Simulation summary

* SiO2/Si(001) interface at a compressive biaxial strain of 1.5%, Si atom (bonded to 4 O at 1.59 to 1.63 Å; 5.4 Å into the amorphous SiO2 from the interface) in a stack: HSE06 ΔSCF (remark: atoms' shifts narrowly missed their lab check; one small model of the interface; the frozen core made Si's shifts 12% too large in test molecules; includes this model's interface dipole) Si 2p XPS peak shift towards higher binding energy from the average position inside the elemental silicon 4.33 eV